First-principles data

At the vdW-DF-cx level, CsRbAgCuTe2 (P-6m2) (2 + 2 superlattice) shows a volume of 32.8 Å³/atom.